Simulation summary

compound  space group  system  method  remark  result
Sc4CN  C2/m  -  DFT-PBEsol  -  ΔEf -0.97 eV per atom
Hf2TaNi  P4/mmm  -  PET-OMat-S (machine-learned potential)  -  mean atomic volume 18.1 Å3/atom
IrNiSi4  #166  (11-20)-oriented surface, 3.9 Å film  DFT-PBEsol  -  workfunction 4.78 eV
BaMgZnGa2  #119  (100)-oriented surface, 6.8 Å film  DFT (r2SCAN)  -  average distance from each atom to its closest neighbor 2.777 Å; vertical distance between the film's topmost and bottommost nuclei 4.723 Å; minimum interatomic distance 2.553 Å
CrCo3Rh5  #44  -  DFT-PBEsol  doubtful  mean atomic volume 12.2 Å3/atom
Bi4SeS  #164  Te substituting for Se (Te_Se), 1 in 6  hybrid DFT (HSE06)  doubtful: it includes the strain energy of another functional's geometry  ΔE_sub 0.22 eV
PtSeTe  #11  (010)-oriented surface, 5.9 Å film  DFT-PBEsol  doubtful  mean density of states in a window of roughly ±0.2 eV centred on EF 0.459 states/eV per atom
Ba4Ge2O  P21/m  Pb substituting for Ge (site 1 of 2), 1 in 8  MS-B86bl  -  mean density of states in a window of roughly ±0.4 eV centred on EF 0.309 states/eV per atom
NiGeO3  #148  (0001)-oriented surface, 18.2 Å film  hybrid DFT (HSE06)  -  max. atomic spin moment ms 1.746 μB
Y2Sc3AlN6  #5  neutral Y vacancy (V_Y) (site 1 of 2), 48-atom cell  mBEEF  doubtful: the moment doesn't fit the electron count, so bands are partly filled on this k-mesh  net spin magnetization integrated over the cell 1.63 μB; max. atomic spin moment ms 0.426 μB
SrAuCuSi2  I-4m2  Ni substituting for Cu, 1 in 5  hybrid DFT (HSE06)  doubtful: it includes the strain energy of another functional's geometry  ΔE_sub -0.21 eV
SrRu2GeAs  #107  Fe substituting for Ru (Fe_Ru), 1 in 10  DFT (r2SCAN)  -  mean density of states in a window of roughly ±0.4 eV centred on EF 0.508 states/eV per atom
Sr5InGa5  P-6m2  -  DFT (r2SCAN)  -  lattice parameter along the a axis 5.820 Å; lattice parameter c 10.52 Å
PtPdIn  C2/m  -  DFT (r2SCAN)  -  lattice parameter along the a axis 8.757 Å; b lattice parameter 4.129 Å; lattice parameter c 5.670 Å
ErTiGe  P4/nmm  (001) surface, 7.6 Å film  r2SCAN+SOC  doubtful: it includes the strain energy of another functional's geometry  γ_surf 0.66 J m⁻²
SiSn  I213  -  DFT-PBEsol  -  mean density of states in a window of roughly ±0.2 eV centred on EF 0.421 states/eV per atom
Zr2Al3  #83  -  DFT (r2SCAN)  -  mean atomic volume 18.6 Å3/atom
Ta2Mo2Se5Te3  P3m1  neutral Ta interstitial, 36-atom cell, from the pure elements  DFT-PBEsol  doubtful: it includes the strain energy of another functional's geometry  E_f 1.50 eV
RuIr  #141  -  MS-PBEl  doubtful: it includes the strain energy of another functional's geometry  ΔEf -0.03 eV per atom
MgCeCu2  #194  (10-10)-oriented surface, 11.8 Å film  DFT-PBEsol  -  average distance from each atom to its closest neighbor 2.649 Å; vertical distance between the film's topmost and bottommost nuclei 10.32 Å; minimum interatomic distance 2.441 Å
Mn2VPO7  #8  Al substituting for Mn (Al_Mn), 1 in 8  DFT (r2SCAN)  -  net spin magnetization integrated over the cell 36 μB; max. atomic spin moment ms 4.285 μB
Sr2Ca2MgZn3  #69  -  hybrid DFT (HSE06)  doubtful: it includes the strain energy of another functional's geometry  ΔEf -0.12 eV per atom
ZrAuIn  P63mc  Hf substituting for Zr, 1 in 12  HSE12s  -  mean density of states in a window of roughly ±0.4 eV centred on EF 0.246 states/eV per atom
Ag7Cu2  #12  -  MS0  -  mean density of states in a window of roughly ±0.4 eV centred on EF 0.265 states/eV per atom